DFT results

We ran DD-PBE0 on HSE06 geometries on the O_N-Ti_Al associate in 2H-AlN (charge 0, spin 1, about Cs symmetry, nucleus: Ti with 3 N at 2.06 to 2.14 Å and 1 O at 2.16 Å, part of the defect and with the most spin) and found that its Voronoi atomic spin population ρ is 1.628 electrons.
We ran PBEsol on HSE06 geometries on the Au_Si-Li_i associate in c-Si (charge 0, spin 1, about C3v symmetry, nucleus: Si with 4 Si at 2.36 Å, 5.95 Å from the atom with the most spin, mean of 6 alike) (remark: the ground state is unsure) and found that its Voronoi atomic spin population ρ is 0.032 electrons.
When the N_C-N_C associate in cubic diamond (C) (charge +1, spin 1/2, about D3d symmetry, nucleus: C with 4 C at 1.54 Å, 4.36 Å from the atom with the most spin, mean of 6 alike) is calculated with r²SCAN on HSE06 geometries, the Voronoi atomic spin population ρ is 0.000 electrons.
When S on C's site next to a vacancy of C in 4H-SiC in P63mc (4H polytype, charge +1, spin 1/2, on the hexagonal site of C and the quasi-cubic site of C, about Cs symmetry, nucleus: Si with 3 C at 1.88 to 1.91 Å, with the most spin, mean of 2 alike) is calculated with DD-PBE0 on HSE06 geometries, the Voronoi atomic spin population ρ is 0.217 electrons.
We ran PBEsol on HSE06 geometries on Sc on Hf's site next to Si on Hf's site in HfO2 in Pca21 (charge 0, spin 1/2, about C1 symmetry, nucleus: Si with 6 O at 1.77 to 1.87 Å, part of the defect, 1.77 Å from the atom with the most spin) (remark: a lower, rearranged state exists; the electron may be partly the host's own) and found that its Voronoi atomic spin population ρ is -0.010 electrons.
We ran DD-PBE0 on HSE06 geometries on a Pb_Si center in α-quartz SiO2 (charge -1, spin 1/2, about C1 symmetry, nucleus: Pb with 4 O at 2.10 to 2.18 Å, part of the defect and with the most spin) and found that its Voronoi atomic spin population ρ is 0.346 electrons.
When the Sc_Hf-Ti_Hf associate in ordered Hf0.5Zr0.5O2 in Pc (polar orthorhombic phase, Hf and Zr in alternate (001) planes, charge 0, spin 1/2, about C1 symmetry, nucleus: Zr with 7 O at 2.03 to 2.26 Å, 3.16 Å from the atom with the most spin) is calculated with PBEsol on HSE06 geometries (remark: a lower, rearranged state exists), the Voronoi atomic spin population ρ is -0.003 electrons.
When a Pd_Zr center in monoclinic ZrO2 in P2_1/c (charge -3, spin 1/2, about C1 symmetry, nucleus: Pd with 4 O at 2.09 to 2.26 Å, part of the defect and with the most spin) is calculated with r²SCAN on HSE06 geometries, the Voronoi atomic spin population ρ is 0.727 electrons.